Calculated properties

Task: estimate the GGA-PBEsol result for monoclinic Cd2HgSe3 (space group Cc) (+1.5% biaxial strain parallel to (001), zero out-of-plane strain) (remark: without LO-TO splitting).
Answer: maximum zone-center phonon frequency (no LO-TO splitting) 179 cm-1

Task: estimate the HSE result for K2TaNbO6 (space group Imm2) (+1% biaxial strain in the (010) plane).
Answer: calculated minimum direct band gap 3.583 eV

Task: estimate the HSE result for CaIrO3-type MgSiO3 (shear strain of +3.38% between the [010] and [100] directions).
Answer: mean nearest-neighbor separation 1.831 Å, d_min(O–first shell) 1.784 Å and maximum first-shell O–neighbour separation r_max 1.812 Å

Q: What does PBEsol+DMFT give for tetragonal TiRhNi2 (space group I4/mmm)?
A: The largest long-lived d-shell local moment in the paramagnetic state is 0.181 μB, the instantaneous d-shell moment (maximum over sites) is 1.590 μB and the quasiparticle mass enhancement 1/Z is 1.575.

Q: What does PET-OMat-S (machine-learned potential) give for cubic ordered Ga0.75Al0.25N (space group P-43m) (+2.4% biaxial strain parallel to (001), zero out-of-plane strain)?
A: The strain energy per atom is 15.25 meV per atom and the avg. in-plane stress (+ = tension) is 8.439 GPa.

Q: What does HSE give for monoclinic CdI2Cl (space group C2)?
A: The hole conductivity effective mass (directional harmonic mean) is 1.032 m₀, the Voigt–Reuss–Hill shear modulus is 1.78 GPa, the Hill-averaged Young's modulus is 4.42 GPa, the highest Γ-point phonon frequency of the simulation cell is 237.1 cm-1, the Voigt-Reuss-Hill Poisson ratio ν_VRH is 0.243 and the aggregate compressional wave velocity VP is 1.207 km s⁻¹.

Q: What does HSE give for tetragonal Ca6AgAuSn4 (space group I4/mmm)?
A: The cell volume per atom is 27.1 Å^3/atom.

Task: estimate the HSE03 result for LaIr2B2N (space group I4/mmm) (-0.8% uniaxial strain along [001]).
Answer: calculated VBM–CBM gap 0.00 eV